Relaxed structures from a DFT study of acac adsorbed on Ir(100)

They can include metastable forms and reference structures, such as a clean host or a free molecule. Learned potentials proposed many of the starting structures, and made any amorphous part.

A slab (C5H7Ir80O2), relaxed in rev-vdW-DF2 with the first 48 atoms held:
94
Lattice="10.9144 0 0 0 10.9144 0 0 0 25" pbc="T T F"
Ir 0 0 6
Ir 2.729 0 6
Ir 5.457 0 6
Ir 8.186 0 6
Ir 0 2.729 6
Ir 2.729 2.729 6
Ir 5.457 2.729 6
Ir 8.186 2.729 6
Ir 0 5.457 6
Ir 2.729 5.457 6
Ir 5.457 5.457 6
Ir 8.186 5.457 6
Ir 0 8.186 6
Ir 2.729 8.186 6
Ir 5.457 8.186 6
Ir 8.186 8.186 6
Ir 1.364 1.364 7.929
Ir 4.093 1.364 7.929
Ir 6.822 1.364 7.929
Ir 9.55 1.364 7.929
Ir 1.364 4.093 7.929
Ir 4.093 4.093 7.929
Ir 6.822 4.093 7.929
Ir 9.55 4.093 7.929
Ir 1.364 6.822 7.929
Ir 4.093 6.822 7.929
Ir 6.822 6.822 7.929
Ir 9.55 6.822 7.929
Ir 1.364 9.55 7.929
Ir 4.093 9.55 7.929
Ir 6.822 9.55 7.929
Ir 9.55 9.55 7.929
Ir 0 0 9.859
Ir 2.729 0 9.859
Ir 5.457 0 9.859
Ir 8.186 0 9.859
Ir 0 2.729 9.859
Ir 2.729 2.729 9.859
Ir 5.457 2.729 9.859
Ir 8.186 2.729 9.859
Ir 0 5.457 9.859
Ir 2.729 5.457 9.859
Ir 5.457 5.457 9.859
Ir 8.186 5.457 9.859
Ir 0 8.186 9.859
Ir 2.729 8.186 9.859
Ir 5.457 8.186 9.859
Ir 8.186 8.186 9.859
Ir 4.083 1.347 11.832
Ir 1.365 1.359 11.823
Ir 6.821 1.37 11.807
Ir 9.558 1.351 11.829
Ir 1.362 4.093 11.796
Ir 4.106 4.093 11.793
Ir 6.828 4.093 11.81
Ir 9.543 4.093 11.807
Ir 1.365 6.827 11.823
Ir 4.083 6.839 11.832
Ir 6.821 6.816 11.807
Ir 9.558 6.835 11.83
Ir 1.355 9.55 11.834
Ir 6.813 9.55 11.802
Ir 9.541 9.55 11.825
Ir 4.062 9.55 11.864
Ir 5.484 0.003 13.64
Ir 8.163 0.003 13.636
Ir 5.461 2.734 13.633
Ir 8.186 2.73 13.637
Ir 0 2.751 13.628
Ir 2.738 2.764 13.624
Ir 0 5.435 13.628
Ir 2.738 5.422 13.624
Ir 5.461 5.452 13.633
Ir 8.186 5.456 13.637
Ir 5.484 8.183 13.64
Ir 8.163 8.183 13.636
Ir 2.754 0.04 13.718
Ir 10.898 0.049 13.727
Ir 2.754 8.146 13.718
Ir 10.897 8.138 13.728
O 2.177 8.191 15.632
C 0.144 9.552 15.627
O 2.178 10.912 15.632
C 0.827 8.239 15.716
C 0.828 10.865 15.716
H 10.061 9.553 16.071
H 0.593 1.965 16.423
H 0.596 6.226 16.432
H 10.08 0.925 16.719
C 0.262 0.951 16.7
C 0.263 7.24 16.703
H 10.08 7.264 16.722
H 0.654 0.722 17.706
H 0.653 7.475 17.709

A slab (C5H7Ir80O2), relaxed in rev-vdW-DF2 with the first 48 atoms held:
94
Lattice="10.9144 0 0 0 10.9144 0 0 0 25" pbc="T T F"
Ir 0 0 6
Ir 2.729 0 6
Ir 5.457 0 6
Ir 8.186 0 6
Ir 0 2.729 6
Ir 2.729 2.729 6
Ir 5.457 2.729 6
Ir 8.186 2.729 6
Ir 0 5.457 6
Ir 2.729 5.457 6
Ir 5.457 5.457 6
Ir 8.186 5.457 6
Ir 0 8.186 6
Ir 2.729 8.186 6
Ir 5.457 8.186 6
Ir 8.186 8.186 6
Ir 1.364 1.364 7.929
Ir 4.093 1.364 7.929
Ir 6.822 1.364 7.929
Ir 9.55 1.364 7.929
Ir 1.364 4.093 7.929
Ir 4.093 4.093 7.929
Ir 6.822 4.093 7.929
Ir 9.55 4.093 7.929
Ir 1.364 6.822 7.929
Ir 4.093 6.822 7.929
Ir 6.822 6.822 7.929
Ir 9.55 6.822 7.929
Ir 1.364 9.55 7.929
Ir 4.093 9.55 7.929
Ir 6.822 9.55 7.929
Ir 9.55 9.55 7.929
Ir 0 0 9.859
Ir 2.729 0 9.859
Ir 5.457 0 9.859
Ir 8.186 0 9.859
Ir 0 2.729 9.859
Ir 2.729 2.729 9.859
Ir 5.457 2.729 9.859
Ir 8.186 2.729 9.859
Ir 0 5.457 9.859
Ir 2.729 5.457 9.859
Ir 5.457 5.457 9.859
Ir 8.186 5.457 9.859
Ir 0 8.186 9.859
Ir 2.729 8.186 9.859
Ir 5.457 8.186 9.859
Ir 8.186 8.186 9.859
Ir 1.372 1.354 11.805
Ir 4.1 1.357 11.803
Ir 6.844 1.376 11.831
Ir 9.565 1.386 11.836
Ir 1.357 4.098 11.842
Ir 4.085 4.091 11.803
Ir 6.815 4.089 11.811
Ir 9.552 4.094 11.83
Ir 1.352 6.815 11.835
Ir 4.068 6.811 11.824
Ir 6.821 6.819 11.813
Ir 9.557 6.803 11.84
Ir 1.364 9.541 11.806
Ir 4.097 9.543 11.807
Ir 6.817 9.552 11.807
Ir 9.55 9.552 11.803
Ir 2.76 2.697 13.623
Ir 5.454 2.724 13.63
Ir 5.445 5.455 13.625
Ir 2.726 8.197 13.637
Ir 5.451 8.191 13.636
Ir 8.177 8.218 13.633
Ir 10.912 8.204 13.644
Ir 0.011 10.891 13.635
Ir 2.733 10.901 13.631
Ir 5.455 10.912 13.635
Ir 8.189 10.899 13.636
Ir 0.025 2.671 13.716
Ir 8.182 2.672 13.705
Ir 2.813 5.449 13.698
Ir 8.105 5.545 13.669
Ir 10.764 5.502 13.824
O 8.464 4.171 15.229
O 1.421 5.069 15.26
C 9.778 4.59 15.544
C 10.718 3.417 15.693
C 1.196 3.792 15.688
H 10.411 2.619 16.385
H 3.228 3.441 16.362
H 9.016 6.357 16.535
C 2.192 3.22 16.652
C 9.722 5.538 16.732
H 2.064 2.135 16.75
H 10.711 5.968 16.937
H 2.001 3.685 17.639
H 9.378 4.979 17.62

A slab (C5H7Ir80O2), relaxed in rev-vdW-DF2 with the first 48 atoms held:
94
Lattice="10.9144 0 0 0 10.9144 0 0 0 25" pbc="T T F"
Ir 0 0 6
Ir 2.729 0 6
Ir 5.457 0 6
Ir 8.186 0 6
Ir 0 2.729 6
Ir 2.729 2.729 6
Ir 5.457 2.729 6
Ir 8.186 2.729 6
Ir 0 5.457 6
Ir 2.729 5.457 6
Ir 5.457 5.457 6
Ir 8.186 5.457 6
Ir 0 8.186 6
Ir 2.729 8.186 6
Ir 5.457 8.186 6
Ir 8.186 8.186 6
Ir 1.364 1.364 7.929
Ir 4.093 1.364 7.929
Ir 6.822 1.364 7.929
Ir 9.55 1.364 7.929
Ir 1.364 4.093 7.929
Ir 4.093 4.093 7.929
Ir 6.822 4.093 7.929
Ir 9.55 4.093 7.929
Ir 1.364 6.822 7.929
Ir 4.093 6.822 7.929
Ir 6.822 6.822 7.929
Ir 9.55 6.822 7.929
Ir 1.364 9.55 7.929
Ir 4.093 9.55 7.929
Ir 6.822 9.55 7.929
Ir 9.55 9.55 7.929
Ir 0 0 9.859
Ir 2.729 0 9.859
Ir 5.457 0 9.859
Ir 8.186 0 9.859
Ir 0 2.729 9.859
Ir 2.729 2.729 9.859
Ir 5.457 2.729 9.859
Ir 8.186 2.729 9.859
Ir 0 5.457 9.859
Ir 2.729 5.457 9.859
Ir 5.457 5.457 9.859
Ir 8.186 5.457 9.859
Ir 0 8.186 9.859
Ir 2.729 8.186 9.859
Ir 5.457 8.186 9.859
Ir 8.186 8.186 9.859
Ir 1.367 1.365 11.813
Ir 4.084 1.369 11.811
Ir 6.816 1.367 11.806
Ir 9.56 1.358 11.802
Ir 1.368 4.089 11.812
Ir 4.098 4.098 11.832
Ir 6.817 4.098 11.831
Ir 9.544 4.105 11.822
Ir 1.359 6.823 11.809
Ir 4.088 6.822 11.817
Ir 6.827 6.809 11.824
Ir 6.821 9.549 11.821
Ir 9.535 9.531 11.844
Ir 1.359 9.556 11.81
Ir 4.087 9.555 11.818
Ir 9.529 6.83 11.855
Ir 0.002 0.003 13.638
Ir 2.729 0 13.637
Ir 5.454 0.014 13.634
Ir 8.185 0.025 13.632
Ir 0 2.727 13.635
Ir 2.729 2.728 13.641
Ir 5.457 2.717 13.643
Ir 8.19 2.697 13.621
Ir 0.025 5.453 13.634
Ir 2.72 5.459 13.634
Ir 0.027 8.189 13.648
Ir 2.717 8.189 13.636
Ir 8.227 5.416 13.712
Ir 5.448 5.479 13.703
Ir 5.45 8.186 13.664
Ir 8.19 8.195 13.726
C 6.17 7.738 15.625
O 7.522 7.986 15.603
C 5.794 6.223 15.689
O 7.968 5.206 15.777
H 4.842 6.133 16.228
C 6.836 5.391 16.304
H 5.7 9.638 16.534
H 4.395 8.424 16.682
C 5.483 8.573 16.697
H 5.725 4.08 17.544
C 6.588 4.76 17.636
H 5.877 8.285 17.689
H 7.466 4.199 17.973
H 6.313 5.528 18.376

A slab (C5H7Ir80O2), relaxed in rev-vdW-DF2 with the first 48 atoms held:
94
Lattice="10.9144 0 0 0 10.9144 0 0 0 25" pbc="T T F"
Ir 0 0 6
Ir 2.729 0 6
Ir 5.457 0 6
Ir 8.186 0 6
Ir 0 2.729 6
Ir 2.729 2.729 6
Ir 5.457 2.729 6
Ir 8.186 2.729 6
Ir 0 5.457 6
Ir 2.729 5.457 6
Ir 5.457 5.457 6
Ir 8.186 5.457 6
Ir 0 8.186 6
Ir 2.729 8.186 6
Ir 5.457 8.186 6
Ir 8.186 8.186 6
Ir 1.364 1.364 7.929
Ir 4.093 1.364 7.929
Ir 6.822 1.364 7.929
Ir 9.55 1.364 7.929
Ir 1.364 4.093 7.929
Ir 4.093 4.093 7.929
Ir 6.822 4.093 7.929
Ir 9.55 4.093 7.929
Ir 1.364 6.822 7.929
Ir 4.093 6.822 7.929
Ir 6.822 6.822 7.929
Ir 9.55 6.822 7.929
Ir 1.364 9.55 7.929
Ir 4.093 9.55 7.929
Ir 6.822 9.55 7.929
Ir 9.55 9.55 7.929
Ir 0 0 9.859
Ir 2.729 0 9.859
Ir 5.457 0 9.859
Ir 8.186 0 9.859
Ir 0 2.729 9.859
Ir 2.729 2.729 9.859
Ir 5.457 2.729 9.859
Ir 8.186 2.729 9.859
Ir 0 5.457 9.859
Ir 2.729 5.457 9.859
Ir 5.457 5.457 9.859
Ir 8.186 5.457 9.859
Ir 0 8.186 9.859
Ir 2.729 8.186 9.859
Ir 5.457 8.186 9.859
Ir 8.186 8.186 9.859
Ir 1.382 1.375 11.832
Ir 6.804 1.375 11.832
Ir 9.55 1.352 11.793
Ir 1.37 4.092 11.823
Ir 4.093 4.102 11.834
Ir 6.816 4.092 11.823
Ir 9.55 4.096 11.796
Ir 1.378 6.814 11.829
Ir 4.093 6.831 11.825
Ir 6.808 6.814 11.829
Ir 9.55 6.828 11.807
Ir 9.55 9.544 11.81
Ir 1.359 9.55 11.807
Ir 4.093 9.558 11.802
Ir 6.827 9.55 11.807
Ir 4.093 1.396 11.864
Ir 8.221 2.719 13.624
Ir 10.879 2.719 13.624
Ir 8.208 5.457 13.628
Ir 10.892 5.457 13.628
Ir 2.726 8.209 13.636
Ir 5.46 8.209 13.636
Ir 8.187 8.185 13.637
Ir 10.913 8.185 13.637
Ir 2.726 10.887 13.64
Ir 5.46 10.887 13.64
Ir 8.191 10.911 13.632
Ir 10.909 10.911 13.632
Ir 2.689 2.704 13.718
Ir 5.497 2.704 13.718
Ir 2.681 5.474 13.727
Ir 5.505 5.474 13.728
O 2.732 3.28 15.632
O 5.453 3.279 15.632
C 4.094 5.313 15.628
C 2.78 4.63 15.716
C 5.406 4.629 15.717
H 4.095 6.311 16.07
H 0.767 4.864 16.428
H 7.419 4.854 16.431
C 1.781 5.196 16.703
C 6.407 5.193 16.702
H 1.806 6.293 16.721
H 6.388 6.29 16.717
H 2.014 4.805 17.708
H 6.171 4.807 17.709

A slab (C5H7Ir80O2), relaxed in rev-vdW-DF2 with the first 48 atoms held:
94
Lattice="10.9144 0 0 0 10.9144 0 0 0 25" pbc="T T F"
Ir 0 0 6
Ir 2.729 0 6
Ir 5.457 0 6
Ir 8.186 0 6
Ir 0 2.729 6
Ir 2.729 2.729 6
Ir 5.457 2.729 6
Ir 8.186 2.729 6
Ir 0 5.457 6
Ir 2.729 5.457 6
Ir 5.457 5.457 6
Ir 8.186 5.457 6
Ir 0 8.186 6
Ir 2.729 8.186 6
Ir 5.457 8.186 6
Ir 8.186 8.186 6
Ir 1.364 1.364 7.929
Ir 4.093 1.364 7.929
Ir 6.822 1.364 7.929
Ir 9.55 1.364 7.929
Ir 1.364 4.093 7.929
Ir 4.093 4.093 7.929
Ir 6.822 4.093 7.929
Ir 9.55 4.093 7.929
Ir 1.364 6.822 7.929
Ir 4.093 6.822 7.929
Ir 6.822 6.822 7.929
Ir 9.55 6.822 7.929
Ir 1.364 9.55 7.929
Ir 4.093 9.55 7.929
Ir 6.822 9.55 7.929
Ir 9.55 9.55 7.929
Ir 0 0 9.859
Ir 2.729 0 9.859
Ir 5.457 0 9.859
Ir 8.186 0 9.859
Ir 0 2.729 9.859
Ir 2.729 2.729 9.859
Ir 5.457 2.729 9.859
Ir 8.186 2.729 9.859
Ir 0 5.457 9.859
Ir 2.729 5.457 9.859
Ir 5.457 5.457 9.859
Ir 8.186 5.457 9.859
Ir 0 8.186 9.859
Ir 2.729 8.186 9.859
Ir 5.457 8.186 9.859
Ir 8.186 8.186 9.859
Ir 1.363 1.368 11.818
Ir 4.078 1.373 11.83
Ir 6.818 1.362 11.807
Ir 9.555 1.365 11.816
Ir 1.37 4.096 11.813
Ir 4.099 4.089 11.824
Ir 6.833 4.096 11.831
Ir 9.547 4.088 11.826
Ir 1.371 6.83 11.814
Ir 4.082 6.803 11.845
Ir 6.836 6.802 11.845
Ir 9.537 6.83 11.813
Ir 4.096 9.548 11.811
Ir 6.815 9.543 11.813
Ir 1.365 9.556 11.811
Ir 9.548 9.558 11.81
Ir 8.186 0 13.631
Ir 10.912 0.005 13.642
Ir 5.473 2.719 13.638
Ir 8.186 2.692 13.635
Ir 5.449 5.451 13.648
Ir 10.907 5.503 13.62
Ir 2.725 8.201 13.642
Ir 5.456 8.188 13.644
Ir 8.186 8.211 13.639
Ir 10.909 8.211 13.631
Ir 2.727 10.896 13.636
Ir 5.461 10.911 13.64
Ir 2.746 2.656 13.694
Ir 0.019 2.782 13.714
Ir 2.718 5.487 13.701
Ir 8.178 5.462 13.725
O 2.214 3.974 15.242
C 0.821 3.7 15.508
C 0.116 5.059 15.653
O 8.604 5.168 15.788
H 0.811 5.744 16.177
H 1.294 1.814 16.449
C 9.72 5.129 16.358
C 0.735 2.732 16.676
H 10.604 2.457 16.878
H 1.174 3.193 17.579
C 9.71 5.276 17.849
H 9.91 6.337 18.078
H 10.503 4.685 18.324
H 8.725 5.015 18.255
